DFT results

| Crystal | Case | Theory | Remark | Result |
|---|---|---|---|---|
| amorphous Al2O3 with a surface F density of 7.2 nm⁻² | reaction aniline → NHPh* + H* (by N-H scission), in-plane cell area 1.11 nm² | r2SCAN+rVV10 | one patch of a glass that a learned potential made; the slab has a lower form | QTAIM charge of the reacting Al atom at the transition state 2.57 e; QTAIM charge of the reacting O atom at the transition state -1.51 e; QTAIM charge of the reacting N atom at the transition state -1.52 e; QTAIM charge of the reacting H atom at the transition state 0.61 e |
| OH-terminated α-cristobalite SiO2(101), 4.9 single SiOH/nm² | reaction O-AlMe2* + H → O-AlMe* + CH4 (ligand's removal by a hydrogen atom; following O-H* + AlMe3 → O-AlMe2* + CH4; the grafted Al is bonded to one O and one OH of the surface), in-plane supercell area 1.63 nm² | r2SCAN+rVV10 | - | qB(reacting Al, TS) 2.31 e; qB(reacting C, TS) -0.55 e; qB(reacting H, TS) -0.15 e |